Computed values

crystal, symmetry, case, method, remark, result
BaPd2, P6/mmm, -, HSE06, -, average DOS within approximately ±0.2 eV of the Fermi level 0.198 states/eV per atom; mean Fermi velocity ⟨v_F⟩ 5.824 10⁵ m/s; arithmetic mean of the Voigt and Reuss shear moduli 17.17 GPa; Young's modulus E in the Hill approximation 46.52 GPa; elastic stiffness constant C11 95.98 GPa; elastic stiffness constant C12 64.68 GPa
K3AgBr2, I4/mmm, -, MACE-MPA-0 (machine-learned potential), -, bulk modulus B_0 11 GPa
Si5CGe4, I-4m2, shear strain of +2.4% between the [110] and [001] directions, PET-OMAD-S (machine-learned potential), -, lowest optical phonon frequency at Γ (imaginary shown as negative) 74.32 1/cm
W3Te5S, Cm, -, rev-vdW-DF2, doubtful: it includes the strain energy of another functional's geometry, WS2–WTe2 mixing energy (R3m endmembers as reference) 16.96 meV atom⁻¹
Sn3TaC, Pm-3m, -, LDA+SOC, -, average volume per atom 19 Å^3/atom
CuAlTe2, R3m, -, MACE-MPA-0 (machine-learned potential), -, arithmetic mean of the Voigt and Reuss shear moduli 17.79 GPa; Young's modulus E in the Hill approximation 47.38 GPa; elastic stiffness constant C11 78.09 GPa; elastic stiffness constant C12 39.31 GPa; elastic stiffness constant C13 27.51 GPa; elastic stiffness constant C33 78.26 GPa
BaGa2Te4, Cccm, -, HSE06, -, "mass density 5.191 g/cm3; mean nearest-neighbor separation 2.770 Å; lattice parameter along the a axis 6.786 Å; b 12.15 Å; cell length c 12.22 Å; ⟨d_NN⟩ (Ba site, 8-fold coordination) 3.615 Å"
ilmenite-type CaSnO3, -, -2% uniaxial deformation along [11-20], MACE-MPA-0 (machine-learned potential), -, strain energy 2.709 meV atom⁻¹; applied uniaxial stress (σ > 0 for tension) -3.068 GPa